When Nb2Ta2Hf [R-3m] is calculated with r2SCAN, the average QTAIM atomic volume of Hf is 16.0 Å^3, the average QTAIM atomic volume of Ta is 20.3 Å^3 and the average QTAIM atomic volume of Nb is 18.6 Å^3.

When SnRh4Sc5 [P4/mmm] is calculated with r2SCAN, the average QTAIM atomic volume of Sc is 10.7 Å^3, the average QTAIM atomic volume of Rh is 23.6 Å^3 and the average QTAIM atomic volume of Sn is 30.8 Å^3.

When Au4LaBa3 [Pm] is calculated with r2SCAN, the average QTAIM atomic volume of Ba is 29.0 Å^3, the average QTAIM atomic volume of La is 25.8 Å^3 and the average QTAIM atomic volume of Au is 35.2 Å^3.

When Sn3MnS6 [P21/m] is calculated with r2SCAN, the average QTAIM atomic volume of Mn is 11.9 Å^3, the average QTAIM atomic volume of Sn is 17.6 Å^3 and the average QTAIM atomic volume of S is 26.6 Å^3.

When GaRh4La2As3 [P-4m2] is calculated with r2SCAN, the average QTAIM atomic volume of La is 20.7 Å^3, the average QTAIM atomic volume of Rh is 18.9 Å^3, the average QTAIM atomic volume of Ga is 14.1 Å^3 and the average QTAIM atomic volume of As is 18.1 Å^3.

We ran r2SCAN on Au5ZrMg4 [P4/mmm] and found that its average QTAIM atomic volume of Mg is 5.7 Å^3, its average QTAIM atomic volume of Zr is 14.6 Å^3 and its average QTAIM atomic volume of Au is 28.5 Å^3.

We ran r2SCAN on Ir4Zr3Ge2Si2 [Immm] and found that its average QTAIM atomic volume of Zr is 13.6 Å^3, its average QTAIM atomic volume of Ir is 20.1 Å^3, its average QTAIM atomic volume of Ge is 18.3 Å^3 and its average QTAIM atomic volume of Si is 10.2 Å^3.

We ran r2SCAN on Rh8Ta [I4/mmm] and found that its average QTAIM atomic volume of Ta is 11.6 Å^3 and its average QTAIM atomic volume of Rh is 14.4 Å^3.

We ran r2SCAN+rVV10 on ScIn2Br5 [C2/c] and found that its average QTAIM atomic volume of Sc is 10.4 Å^3, its average QTAIM atomic volume of In is 29.6 Å^3 and its average QTAIM atomic volume of Br is 34.8 Å^3.

When barium orthogermanate [Pna21] is calculated with r2SCAN, the average QTAIM atomic volume of Ba is 23.9 Å^3, the average QTAIM atomic volume of Ge is 7.8 Å^3 and the average QTAIM atomic volume of O is 15.9 Å^3.

We ran r2SCAN on Ni4CeSi [Cmmm] and found that its average QTAIM atomic volume of Ce is 17.9 Å^3, its average QTAIM atomic volume of Ni is 12.5 Å^3 and its average QTAIM atomic volume of Si is 13.3 Å^3.

We ran r2SCAN+rVV10 on Ba4SnSbO [Cmcm] and found that its average QTAIM atomic volume of Ba is 30.0 Å^3, its average QTAIM atomic volume of Sn is 59.2 Å^3, its average QTAIM atomic volume of Sb is 58.2 Å^3 and its average QTAIM atomic volume of O is 17.1 Å^3.

When Zn2Cu6Pd [C2/m] is calculated with r2SCAN, the average QTAIM atomic volume of Pd is 16.1 Å^3, the average QTAIM atomic volume of Cu is 11.9 Å^3 and the average QTAIM atomic volume of Zn is 11.5 Å^3.

When WNb4Ta5 [P4/mmm] is calculated with r2SCAN, the average QTAIM atomic volume of Ta is 17.9 Å^3, the average QTAIM atomic volume of Nb is 17.1 Å^3 and the average QTAIM atomic volume of W is 19.6 Å^3.

When Sn3CoHf5 [P63/mcm] is calculated with r2SCAN, the average QTAIM atomic volume of Hf is 16.3 Å^3, the average QTAIM atomic volume of Co is 18.3 Å^3 and the average QTAIM atomic volume of Sn is 27.7 Å^3.

When ZnTi6As2 [P-62m] is calculated with r2SCAN, the average QTAIM atomic volume of Ti is 12.5 Å^3, the average QTAIM atomic volume of Zn is 20.9 Å^3 and the average QTAIM atomic volume of As is 24.1 Å^3.

When AgYSi [P21/m] is calculated with r2SCAN, the average QTAIM atomic volume of Y is 15.7 Å^3, the average QTAIM atomic volume of Ag is 20.8 Å^3 and the average QTAIM atomic volume of Si is 23.4 Å^3.

When Zn7Ir5Sr [Imm2] is calculated with r2SCAN, the average QTAIM atomic volume of Sr is 16.3 Å^3, the average QTAIM atomic volume of Ir is 20.0 Å^3 and the average QTAIM atomic volume of Zn is 13.0 Å^3.

We ran r2SCAN on LaRhPtSb2 [P4/nmm] and found that its average QTAIM atomic volume of La is 22.8 Å^3, its average QTAIM atomic volume of Pt is 24.9 Å^3, its average QTAIM atomic volume of Rh is 20.8 Å^3 and its average QTAIM atomic volume of Sb is 22.0 Å^3.

When Al5Rh6Si [Immm] is calculated with r2SCAN, the average QTAIM atomic volume of Rh is 20.3 Å^3, the average QTAIM atomic volume of Al is 5.0 Å^3 and the average QTAIM atomic volume of Si is 10.6 Å^3.

We ran r2SCAN+U on FeCaP2O7 [P-1] and found that its average QTAIM atomic volume of Ca is 12.1 Å^3, its average QTAIM atomic volume of Fe is 10.0 Å^3, its average QTAIM atomic volume of P is 2.8 Å^3 and its average QTAIM atomic volume of O is 14.2 Å^3.

When ordered Sr0.5Ca0.5MgSi [P-3m1] is calculated with r2SCAN, the average QTAIM atomic volume of Sr is 21.4 Å^3, the average QTAIM atomic volume of Ca is 14.4 Å^3, the average QTAIM atomic volume of Mg is 8.2 Å^3 and the average QTAIM atomic volume of Si is 47.3 Å^3.

When Ca5Ag2In [I4/mcm] is calculated with r2SCAN, the average QTAIM atomic volume of Ca is 17.8 Å^3, the average QTAIM atomic volume of Ag is 42.4 Å^3 and the average QTAIM atomic volume of In is 69.3 Å^3.

When Pd14MnSc [P4/mmm] is calculated with r2SCAN, the average QTAIM atomic volume of Sc is 9.6 Å^3, the average QTAIM atomic volume of Mn is 10.8 Å^3 and the average QTAIM atomic volume of Pd is 15.8 Å^3.

When V4MnS8 [C2/m] is calculated with r2SCAN, the average QTAIM atomic volume of Mn is 10.9 Å^3, the average QTAIM atomic volume of V is 9.0 Å^3 and the average QTAIM atomic volume of S is 23.1 Å^3.

We ran r2SCAN on MnCu3Se2S2 [C2] and found that its average QTAIM atomic volume of Cu is 13.6 Å^3, its average QTAIM atomic volume of Mn is 12.8 Å^3, its average QTAIM atomic volume of Se is 27.0 Å^3 and its average QTAIM atomic volume of S is 23.6 Å^3.

We ran r2SCAN+rVV10 on SnAgLaTe3 [P21/m] and found that its average QTAIM atomic volume of Ag is 20.8 Å^3, its average QTAIM atomic volume of La is 23.9 Å^3, its average QTAIM atomic volume of Sn is 24.7 Å^3 and its average QTAIM atomic volume of Te is 39.9 Å^3.

When K4CeY3S8 [R-3m] is calculated with r2SCAN+rVV10, the average QTAIM atomic volume of K is 20.8 Å^3, the average QTAIM atomic volume of Ce is 20.1 Å^3, the average QTAIM atomic volume of Y is 14.7 Å^3 and the average QTAIM atomic volume of S is 33.8 Å^3.

When InPd3Sr4 [Pmm2] is calculated with r2SCAN, the average QTAIM atomic volume of Sr is 22.1 Å^3, the average QTAIM atomic volume of Pd is 36.5 Å^3 and the average QTAIM atomic volume of In is 39.1 Å^3.

We ran r2SCAN+U on HfFe2F8 [I-42m] and found that its average QTAIM atomic volume of Fe is 9.6 Å^3, its average QTAIM atomic volume of Hf is 9.2 Å^3 and its average QTAIM atomic volume of F is 12.7 Å^3.

We ran r2SCAN on Pt5Pd5Fe2 [C2/m] and found that its average QTAIM atomic volume of Fe is 9.9 Å^3, its average QTAIM atomic volume of Pd is 14.5 Å^3 and its average QTAIM atomic volume of Pt is 16.9 Å^3.

When CeHSe [P63/mmc] is calculated with r2SCAN, the average QTAIM atomic volume of Ce is 19.6 Å^3, the average QTAIM atomic volume of H is 8.1 Å^3 and the average QTAIM atomic volume of Se is 29.3 Å^3.